tetragonal CrV₄N₅ (I4/m, no. 87) | r2SCAN | DOS near EF (about ±0.2 eV): 0.652 states/eV per atom | spin polarization near the Fermi level: 21.53 % | largest local magnetic moment (spin contribution): 2.611 μ_B
rutile NbO₂ | PBE | DOS near EF (about ±0.2 eV): 0.532 states/eV per atom